Simulation summary

K₆OTe₂ in Fm3̄m, #225 / GGA-PBEsol / maximum zone-centre phonon frequency ω_max of the modelled cell: 330.8 cm-1
BaIKO₆Sr in R3, #146 / GGA-PBEsol / crystallographic density Dx: 4.473 g cm⁻³ / mean nearest-neighbor separation: 2.109 Å / a: 6.024 Å / length of lattice vector c: 17.25 Å / avg. NN distance at the K site (9 neighbors): 2.967 Å
Fe2Pd2Al in R-3m / EAM (force field) (remark: without LO-TO splitting) / highest-frequency Γ mode without LO–TO splitting: 309 cm-1
Cu₂GeTe₄Zn in I4̄, #82 / r²SCAN (remark: doubtful: the gap is so narrow that the bands may be crossed or inverted) / calculated Eg^dir: 0.185 eV
Ge₃PbTi₈ in Imm2, #44 / DFT-LDA / DOS within ~0.4 eV of EF: 0.905 states/eV per atom
HgAlAsSe in R3m / MVS / orientationally averaged effective hole mass (harmonic average): 0.295 m₀
Al₃La₂Sn in Pmm2, #25 / GGA-PBEsol / formation energy per atom: -0.55 eV per atom
Co₂Ge₂Sn in P3̄m1, #164 / PET-OMat-S (machine-learned potential) / atomic volume: 15.7 Å³/atom
MoN₂Zn in P6₃/mmc, #194, +1% biaxial strain parallel to (0001) / PBEsol on HSE06 bands + SOC / μn (directional avg., T = 300 K): 82.22 cm² V⁻¹ s⁻¹ / directionally averaged electron mobility in the plane of the applied strain at T = 300 K: 75.75 cm² V⁻¹ s⁻¹ / electron drift mobility at 300 K, perpendicular to the strain plane: 95.17 cm² V⁻¹ s⁻¹ / direction-averaged hole drift mobility at 300 K: 71.78 cm² V⁻¹ s⁻¹ / in-plane averaged hole mobility μh (strained plane, T = 300 K): 75.81 cm² V⁻¹ s⁻¹ / out-of-plane hole mobility at 300 K (normal to the strain plane): 63.74 cm² V⁻¹ s⁻¹
Si (elemental silicon) in C2/m, #12, uniaxially strained by -1% along [100] / HSE12s / calculated VBM–CBM gap: 0.71 eV [experimental value: unstrained Si (diamond, Fd-3m): band gap 1.11 eV (298 K)]
Ga2S3 in I41md / DFT-LDA / calculated Eg^dir: 2.416 eV [experimental value: Ga2S3 (Cc): band gap 3.2 eV]
IrNaS₂ in P3̄m1, #164 / HISS / conduction-band effective mass: 0.41 m₀
Co₂GaHf in P4/mmm, #123, +1.5% biaxial strain parallel to (001) / r²SCAN-L / atomic volume: 13.6 Å³/atom
ordered Mg₀.₄Hg₀.₂Zn₀.₄Se in I4̄m2, #119, at 0.5 gigapascals / r²SCAN / ΔV/V: -0.874 %
AgAuSc₂ in Fm3̄m, #225 / HSE / calculated VBM–CBM gap: 0.00 eV
HfNiS₄Zr in Cm, #8 / GGA-PBEsol / lowest ω_opt(Γ) (< 0 if imaginary): 99.62 cm-1